| formula | system | functional | remark | relative energy (wurtzite phase = 0) [meV per formula unit] |
|---|---|---|---|---|
| cubic rocksalt (B1) GaN with calcium and germanium substituting 4.17% and 4.17% of the cations, respectively | stress-free, one quasi-random Ga44Ca2Ge2N48 cell | r2SCAN+rVV10 | this method missed its lab check | 811.4 |
| B3-type AlN with cation-site occupancies of 16.7% Ga and 16.7% Y | stress-free, one quasi-random Al32Ga8Y8N48 cell | r²SCAN | not checked against measurements | 52.1 |